Calculated properties

Formula & Theory & Remark & Result \\
\hline
NH$_{3}$ adsorbed on the Cu(111) surface & rev-vdW-DF2 & - & zero-point energy change on adsorption 0.09 eV; net Bader charge on the adsorbate 0.10 e; work function change on adsorption (one adsorbate per 0.9 nm²) -0.97 eV; highest harmonic wavenumber of the adsorbate 3451 cm-1 \\
Ru/Si-terminated CsCl-structured RuSi(110) with adsorbed cyclo[C(CH$_{2}$CH$_{3}$)(SiI$_{3}$)CHCHCHCH] & optB88-vdW//rev-vdW-DF2 & the same calculation in rev-vdW-DF2 missed its lab check & adsorption energy (negative if bound) -1.47 eV; formation energy (against CH4(g), SiH4(g), HI(g) and H2(g)) 3.43 eV \\